Calculated properties

compound; symmetry; method; Vzz(Cl) [×10²¹ V/m²]; asymmetry parameter of the electric field gradient at Cl; magnitude of the Cl quadrupole coupling constant [MHz]; highest Cl NQR frequency [MHz]
Br5 Cl1 Tl2 V1; I4mm, #107; r2SCAN+U+rVV10; 7.76; 0.00; 15.3; 7.66